DFT results

We ran r²SCAN on Si diffusion along the coincidence interface of W(001) with TiN(001) (matched at 8:9 surface cells, rotated by 45°, TiN strained by -0.2% and -0.2%) (remark: this method missed its lab check; an idealized interface) and found that its Em of the Si–vacancy complex on W sites, ∥ [010] is 3.02 eV, its Em of the Si–vacancy complex on W sites, ∥ [-100] is 3.02 eV, its Em^[010] (Si interstitial/interstitialcy) is 3.57 eV and its Em^[-100] (Si interstitial/interstitialcy) is 3.46 eV.